Ti4Ta2CoNi (P4/mmm) | MACE-MPA-0 (machine-learned potential) | energy of mixing from Ti2TaNi and Ti2TaCo in the P4/mmm structure: 3.036 meV/atom
K2H2FeOF5 (C2/c), Sr substituting for K (SrK), site fraction 1/8 | r2SCAN+rVV10 | net spin moment of the cell: 19 μB | largest spin moment on one atom: 4.054 μB